| Crystal | Space group | System | Functional | Remark | Result |
|---|---|---|---|---|---|
| Rb2CuAuO4 | Amm2 | - | DFT-r2SCAN | - | m_e* 1.66 m_e |
| MgZnGeS4 | I-4 | on the lattice of CdZnGeS4 | DD-RSH-CAM | - | calculated band-gap energy 4.12 eV |
| CsAgHfF6 (cesium silver hafnium fluoride) | P312, No. 149 | - | DFT (LDA) | - | mean atomic volume 19.8 Å^3/atom |
| La6IrO12 (lanthanum iridium oxide) | R-3, No. 148 | +2.4% [0001] uniaxial strain | DFT-r2SCAN | - | mean atomic volume 16.2 Å^3/atom |
| SrFePtP2 (strontium iron platinum phosphide) | I-4m2, No. 119 | - | DFT-HSE06 | - | ΔE_f -0.56 eV atom⁻¹ |
| BiLaO2Te | I4mm, No. 107 | - | MACE-MPA-0+D3(BJ) (machine-learned potential) | without LO-TO splitting | maximum zone-center phonon frequency (no LO-TO splitting) 391 cm^-1 |
| Pd2B (palladium boride) | P6_3/mmc, No. 194 | - | PET-OMat-S (machine-learned potential) | without LO-TO splitting | maximum zone-center phonon frequency (no LO-TO splitting) 520 cm^-1 |
| CsK2SbO4 | I-4, No. 82 | - | DFT-PBEsol | - | min. optical phonon freq. at Γ (imag. as negative) -31.88 cm^-1; average high-frequency dielectric constant 2.821; orientationally averaged refractive index in the long-wavelength limit 1.679; optical birefringence (extraordinary minus ordinary) -0.027 |
| Ta-W compound Ta3W2 | I4/mmm, No. 139 | in the Ta3Nb2 lattice | DFT-HSE06 | - | density of electronic states g(E) within roughly 0.2 eV on either side of the Fermi level 0.800 states/eV per atom |
| AlGa2B6 (aluminum gallium boride) | R-3m, No. 166 | - | r2SCAN-L | - | calculated band-gap energy 0.00 eV |
| Pt-Al compound Pt3Al | Pm-3m, No. 221 | ε_biax = -3.6% in the (001) plane | OFR2 | - | mean atomic volume 14.1 Å^3/atom |
| Ti-Ni-Cd compound TiNi6Cd | P4/mmm, No. 123 | - | DFT-PBEsol | without LO-TO splitting | maximum zone-center phonon frequency (no LO-TO splitting) 283 cm^-1 |
| Li5PS | P4/mmm, No. 123 | +0.8% [001] uniaxial strain | DFT-r2SCAN | without LO-TO splitting | maximum zone-center phonon frequency (no LO-TO splitting) 485 cm^-1 |
| Ti6ZnAs2 | P-62m | - | DFT-PBEsol | - | C33 197.0 GPa; C44 92.84 GPa; Poisson's ratio from the Hill-averaged bulk and shear moduli 0.267; longitudinal sound velocity v_l (polycrystalline) 6.470 km s⁻¹; polycrystalline transverse sound velocity 3.651 km s⁻¹; Debye temperature from elastic constants 483.4 K |
| YNi2Ge | R-3m | - | DFT-PBEsol | - | mean atomic volume 16.1 Å^3/atom |
| HfSiO4 | P-42_1m, No. 113 | - | HSE06+BSE | - | lowest direct exciton binding energy 0.706 eV; refractive index at 589 nm including excitonic effects 2.009 |